Calculated properties

* monoclinic GaInO4Zn in P2/m, vacancy–Sn complex (Va(Zn)–Sn(Ga)), Ga and Zn ordered in rows, charge 0, spin 1/2, about C1 symmetry, nucleus: In with 6 O at 2.13 to 2.22 Å, 2.22 Å from the atom with the most spin, the higher in isotropic coupling's size of 2 such: PBEsol on HSE06 geometries (remark: this charge is never the stable one; the isotropic part lacks core polarization) A_iso(¹¹⁵In) -139 MHz, ¹¹⁵In dipolar hyperfine coupling T (A∥ = A_iso + 2T) 1.31 MHz
* free-standing ZrO2 slab (parent phase: monoclinic P21/c, orientation: (001), cation layers: 8), 2 H2O(ads) per side per cell, cell area 27 Å²: PBEsol on r2SCAN+rVV10 geometries (remark: not checked against measurements; sensitive to the arrangement of H) absolute electrostatic potential energy difference between the vacuum regions on either side of the slab 0.01 eV
* perovskite-phase SrTiO3 with Ba occupying 1 of the Sr sites in 4 formula units, (001) film at +2% biaxial strain, space group Pm, pseudocubic axes a ≤ b, single domain at 0 K and fixed strain: DFT-LDA (remark: the same calculation in r2SCAN+rVV10 missed its lab check; functionals give different space groups; for one orientation of the dopants; the cell is polar, so this may be a frozen ferroelectric's response; omits the quantum motion that keeps real SrTiO3 non-polar) lowest principal value of the static dielectric constant κ 43.6, intermediate principal static relative permittivity 86.9, maximum principal static relative permittivity 89.3
* cubic Ta in Im-3m, [100] compression with full transverse and shear relaxation: r2SCAN meta-GGA lowest phonon frequency at 5% compressive strain (small-supercell wavevectors, translational modes excluded, negative if imaginary) 1.74 THz
* reaction 3 [AlCl3]2(g) + 1/2 [ScI3]2(g) + 6 H2(g) → Al3Sc(s) + 3 AlCl2I(g) + 12 HCl(g): r2SCAN+rVV10//rev-vdW-DF2 (remark: this method missed its lab check, putting depositions too far uphill) electronic energy of reaction 17.32 eV, ΔG_rxn (200 °C, each gas at 1 bar) 13.09 eV, ΔG_rxn (300 °C, each gas at 1 bar) 12.25 eV, ΔG_rxn (400 °C, each gas at 1 bar) 11.41 eV
* gaseous InCl(NEtMe), name: chloro(ethylmethylamido)indium: binary-encounter-Bethe (BEB) theory on Hartree-Fock orbitals with an ωB97M-V threshold (remark: not checked against measurements) total electron-impact ionization cross section at 10 eV 0.412 Å², total electron-impact ionization cross section at 12 eV 1.19 Å², total electron-impact ionization cross section at 15 eV 3.10 Å², total electron-impact ionization cross section at 20 eV 6.81 Å², total electron-impact ionization cross section at 30 eV 12.0 Å², total electron-impact ionization cross section at 50 eV 16.5 Å²
* aqueous cleavage of the Ga-O bond of Ga(OH)2(H2O)-OSn(OH)3 (a cluster model of an oxide of In, Ga, Zn or Sn, such as IGZO or ITO) by HF with H3O⁺, route starting with metal binding of the new group, in 1 M pre-associated etchant with 3 extra explicit solvent waters: ωB97M-V/C-PCM//B3LYP-D4 (remark: this method missed its lab check; the change with temperature is unreliable; the metal has fewer neighbors than in many solids, so may react far more easily than its film; the metal may hold too few waters; ωB97M-V's barriers on metals are below measured ones; forms with a further bridge, which can be much lower, were left out) log10(k_Eyring/s⁻¹) per bond at 80 °C with 1 mol/L pre-associated etchant 9.0
* gas-phase reaction Si3H8 → SiH(SiH3)2 + H: ωB97M-V//PBE0-D3(BJ) reaction enthalpy for bond cleavage at 298 K 363.5 kJ mol⁻¹, Gibbs free energy of reaction at 298 K and 1 bar 326 kJ mol⁻¹, Gibbs free energy of reaction at 500 K and 1 bar 301 kJ mol⁻¹, Gibbs free energy of reaction at 700 K and 1 bar 275 kJ mol⁻¹
* substitutional Cl on the Ir site at the Σ3 (112)[1-10] symmetric tilt grain boundary of CsCl-type IrAl, solute coverage of one atom per 0.88 nm²: DFT (PBEsol) (remark: not checked against measurements) change in ideal work of separation per segregant atom, Rice-Wang thermodynamic model, segregant remaining at its as-fractured site (negative if embrittling) -4.71 eV
* otherwise hydrogen-covered 4H-SiC(000-1), reaction SiH3Cl(g) → SiH3* + Cl* (dissociative adsorption) at two neighbouring top atoms (bare C and bare C), in-plane supercell area 0.98 nm²: RPBE//r2SCAN+rVV10 (remark: r2SCAN+rVV10 missed its lab check on barriers; a spin crossing wasn't calculated; its electronic state is in doubt) activation energy from the adsorbed state 0.77 eV, transition state energy with respect to the isolated reactants 0.97 eV, E_a,rev 2.85 eV, maximum uphill energy along the reaction pathway, from any state to any later one 0.97 eV
* single Cr atom on free-standing graphene with a four-atom hole made by removing one C and the three atoms bonded to it, whose 6 rim atoms each carry one H: HSE06+rVV10 on r2SCAN+rVV10 geometries (remark: the same calculation in r2SCAN+rVV10 missed its lab check) E_ads at the most favorable site, referenced to the isolated atom, positive for binding 1.25 eV, energy of the most strongly bound site measured from the adatom state on the pristine sheet -1.00 eV
* wurtzite-type AlN doped with silicon on 8.33% of the cation sites and carbon on 8.33% of the anion sites, unstressed, disorder represented by a single Al44Si4C4N44 quasirandom cell: r2SCAN meta-GGA √(C_33^D/ρ) 11.18 km s⁻¹
* SiF3CH3* → CH3* + SiF3* step on the Ni-terminated (100) facet of δ-Ni2Si, indexed with b < a < c: harmonic transition-state theory on r2SCAN+rVV10//rev-vdW-DF2 (remark: the same calculation in rev-vdW-DF2 missed its lab check on barriers) log10(k_1/s⁻¹), forward step, T = 200 °C 4.7, log10(k_1/s⁻¹), forward step, T = 300 °C 5.8, log10(k_1/s⁻¹), forward step, T = 400 °C 6.7, base-10 logarithm of the per-site reverse rate constant in s⁻¹ at 300 °C and unit coverages 4.4, log10 of the reactive uptake coefficient per gas-surface collision at T = 300 °C -4.9
* non-crystalline Ga-Zn oxide of metal composition Ga:Zn = 5:1, O atom (bonded to 2 Ga and 2 Zn; 2.84 Å from the defect) at interstitial H (charge +1; as a hydroxyl; nearest metals Zn at 2.4 Å, Ga at 2.6 Å, Ga at 2.6 Å, Zn at 2.8 Å and Zn at 2.8 Å): r2SCAN meta-GGA (remark: not checked against measurements; a learned potential made the glass; without the cell's charged background, about 0.2 eV higher per unit of positive charge; with the core hole its sign may differ) initial-state O 1s core-level binding energy shift relative to the O average in the defect-free film -0.28 eV, O 1s BE shift (initial state only, same atom, defective minus pristine) 0.25 eV
* aqueous species Pb(C6H4N3)(H2O)5⁺, roughly pentagonal pyramidal, singlet, ligand bound by 1 ring N; ligand, in any protonation state: benzotriazole: ωB97M-V/SMD//B3LYP-D4 with no outer waters highest occupied molecular orbital (HOMO) energy -8.658 eV, LUMO energy level (E_LUMO, potentially a diffuse state) 0.605 eV, implicit solvation energy -310.3 kJ mol⁻¹, dipole moment about the center of mass 5.84 D
* reaction HBr* → Br* + H* on Si-terminated C54-TiSi2(111) precovered with 8.8 Br per nm², slab cell with a surface area of 1.36 nm²: optB88-vdW//rev-vdW-DF2 (remark: the same calculation in rev-vdW-DF2 missed its lab check on clean surfaces' barriers; the surface itself rearranges; an adsorbed state may be short-lived; the layer has a lower arrangement that the search missed; the layer rearranges into a higher form than its reference, and a lower one may exist; the search may have missed a lower arrangement of the layer; may include a further rebuilding of the surface; the layer is metastable) E_TS − E_IS, with the adsorbed reactant as initial state 0.95 eV